DFT (r2SCAN) gives an O atom (bonded to 3 In and 1 Zn; 3.22 Å from the defect) at an O vacancy (charge +2; the missing O was bonded to 3 In; nearest metals In at 2.1 Å, In at 2.1 Å, In at 2.7 Å, Zn at 3.0 Å and In at 3.8 Å) in amorphous indium zinc oxide with an atomic In:Zn ratio of 5:1 (remark: such values missed their lab check; a learned potential made the glass) a ¹⁷O QCC (C_Q) of 1.54 MHz and a quadrupolar asymmetry parameter ηQ of 0.33.
LAK on r2SCAN geometries predicts that an O atom (bonded to 3 In; 2.59 Å from the defect) at an O vacancy holding two H (charge 0; as two H on metals; the missing O was bonded to 4 In; nearest metals In at 1.7 Å, In at 2.4 Å, In at 2.4 Å, In at 2.8 Å and Zn at 3.7 Å) in amorphous indium zinc oxide with an atomic In:Zn ratio of 2:1 (remark: such values missed their lab check; a learned potential made the glass; includes a lasting rearrangement of the glass) has a ¹⁷O QCC (C_Q) of 3.99 MHz.
DFT (r2SCAN) predicts that an O atom (bonded to 1 In and 2 Zn; to 1 In and 3 Zn without the defect; 3.05 Å from the defect) at an O vacancy holding one H (charge +1; as H on metal; the missing O was bonded to 2 In and 2 Zn; nearest metals Zn at 2.0 Å, In at 2.3 Å, In at 2.3 Å, Zn at 3.0 Å and Zn at 3.1 Å) in a-In–Ga–Zn–O with cation ratio In:Ga:Zn = 2:1:3 (remark: such values missed their lab check; a learned potential made the glass) has a ¹⁷O QCC (C_Q) of 5.05 MHz and a quadrupolar asymmetry parameter ηQ of 0.58.
DFT (r2SCAN) gives an O atom (bonded to 3 Ga at 1.84 to 1.91 Å) in amorphous gallium zinc oxide with an atomic Ga:Zn ratio of 2:1 (defect-free, melt-quenched sample 3) (remark: such values missed their lab check; a learned potential made the glass) a ¹⁷O QCC (C_Q) of 4.84 MHz and a quadrupolar asymmetry parameter ηQ of 0.69.